triclinic C14H20N6O8S2Zn in P-1, #2 | r²SCAN+rVV10 shifted to the HSE06 gap | theoretical optical absorption onset relative to Eg: 0.03 eV | threshold energy for direct absorption of 10 per micrometer: 2.95 eV | α at 589 nm (direct transitions only): 0.00 per μm | limiting efficiency of a 0.5-micrometre-thick solar cell based on the direct absorption spectrum: 5.2 %
monoclinic Bi3In5S12 in C2/m, #12 | r²SCAN shifted to the HSE06 gap | theoretical optical absorption onset relative to Eg: 0.31 eV | threshold energy for direct absorption of 10 per micrometer: 2.84 eV | α at 589 nm (direct transitions only): 0.00 per μm | limiting efficiency of a 0.5-micrometre-thick solar cell based on the direct absorption spectrum: 14.0 %
triclinic La2NiIrO6 in P-1, #2 | r²SCAN+U shifted to the HSE06 gap | theoretical optical absorption onset relative to Eg: 0.14 eV | threshold energy for direct absorption of 10 per micrometer: 1.79 eV | α at 589 nm (direct transitions only): 7.2 per μm | limiting efficiency of a 0.5-micrometre-thick solar cell based on the direct absorption spectrum: 23.1 %
tetragonal Cs2CuHgCl6 in I4/mmm, #139 | r²SCAN+rVV10 shifted to the HSE06 gap | theoretical optical absorption onset relative to Eg: 0.03 eV | threshold energy for direct absorption of 10 per micrometer: 2.40 eV | α at 589 nm (direct transitions only): 0.00 per μm | limiting efficiency of a 0.5-micrometre-thick solar cell based on the direct absorption spectrum: 13.1 %
rhombohedral NaPaAs2 in R-3m, #166 | r²SCAN+rVV10 shifted to the HSE06 gap | theoretical optical absorption onset relative to Eg: 0.10 eV | threshold energy for direct absorption of 10 per micrometer: 1.96 eV | α at 589 nm (direct transitions only): 25 per μm | limiting efficiency of a 0.5-micrometre-thick solar cell based on the direct absorption spectrum: 23.9 %
MnNb2S6 in C2/m | r²SCAN+rVV10 shifted to the HSE06 gap | theoretical optical absorption onset relative to Eg: 0.35 eV | threshold energy for direct absorption of 10 per micrometer: 0.77 eV | α at 589 nm (direct transitions only): 24 per μm | limiting efficiency of a 0.5-micrometre-thick solar cell based on the direct absorption spectrum: 0.2 %
hexagonal perovskite Ba3TmRu2O9 | r²SCAN shifted to the HSE06 gap (remark: 4f levels left out) | theoretical optical absorption onset relative to Eg: 0.10 eV | threshold energy for direct absorption of 10 per micrometer: 1.87 eV | α at 589 nm (direct transitions only): 3.3 per μm | limiting efficiency of a 0.5-micrometre-thick solar cell based on the direct absorption spectrum: 26.5 %
K2NaAlAs2 in Ibam | r²SCAN+rVV10 shifted to the HSE06 gap | theoretical optical absorption onset relative to Eg: 0.27 eV | threshold energy for direct absorption of 10 per micrometer: 2.82 eV | α at 589 nm (direct transitions only): 0.00 per μm | limiting efficiency of a 0.5-micrometre-thick solar cell based on the direct absorption spectrum: 15.2 %
orthorhombic CaAl2Te4 in Cccm, #66 | r²SCAN+rVV10 shifted to the HSE06 gap | theoretical optical absorption onset relative to Eg: 0.98 eV | threshold energy for direct absorption of 10 per micrometer: 3.36 eV | α at 589 nm (direct transitions only): 0.00 per μm | limiting efficiency of a 0.5-micrometre-thick solar cell based on the direct absorption spectrum: 3.0 %
monoclinic C21H12OS2 in P2/c, #13 | r²SCAN+rVV10 shifted to the HSE06 gap | theoretical optical absorption onset relative to Eg: 0.08 eV | threshold energy for direct absorption of 10 per micrometer: 3.06 eV | limiting efficiency of a 0.5-micrometre-thick solar cell based on the direct absorption spectrum: 26.0 %
tetragonal Na5HgF8 in I-4, #82 | r²SCAN shifted to the HSE06 gap | theoretical optical absorption onset relative to Eg: 0.05 eV | threshold energy for direct absorption of 10 per micrometer: 1.85 eV | α at 589 nm (direct transitions only): 23 per μm | limiting efficiency of a 0.5-micrometre-thick solar cell based on the direct absorption spectrum: 25.3 %
trigonal LiNpBe2H8 in P-3m1, #164 | r²SCAN shifted to the HSE06 gap | theoretical optical absorption onset relative to Eg: 0.03 eV | threshold energy for direct absorption of 10 per micrometer: 3.86 eV | α at 589 nm (direct transitions only): 0.00 per μm | limiting efficiency of a 0.5-micrometre-thick solar cell based on the direct absorption spectrum: 11.4 %
La2H4Po in R-3m | r²SCAN shifted to the HSE06 gap | theoretical optical absorption onset relative to Eg: 0.31 eV | threshold energy for direct absorption of 10 per micrometer: 2.53 eV | α at 589 nm (direct transitions only): 0.00 per μm | limiting efficiency of a 0.5-micrometre-thick solar cell based on the direct absorption spectrum: 11.7 %
triclinic AgCuPu2O8 in P-1, #2 | r²SCAN shifted to the HSE06 gap | theoretical optical absorption onset relative to Eg: 0.00 eV | threshold energy for direct absorption of 10 per micrometer: 1.85 eV | limiting efficiency of a 0.5-micrometre-thick solar cell based on the direct absorption spectrum: 26.3 %
tetragonal GdBiCu2O2Se2 in P4mm, #99 | r²SCAN shifted to the HSE06 gap | theoretical optical absorption onset relative to Eg: 0.03 eV | threshold energy for direct absorption of 10 per micrometer: 2.57 eV | α at 589 nm (direct transitions only): 3.7 per μm | limiting efficiency of a 0.5-micrometre-thick solar cell based on the direct absorption spectrum: 31.7 %
CsInTe2 in C2/c | r²SCAN+rVV10 shifted to the HSE06 gap | theoretical optical absorption onset relative to Eg: 0.09 eV | threshold energy for direct absorption of 10 per micrometer: 2.80 eV | α at 589 nm (direct transitions only): 0.00 per μm | limiting efficiency of a 0.5-micrometre-thick solar cell based on the direct absorption spectrum: 13.7 %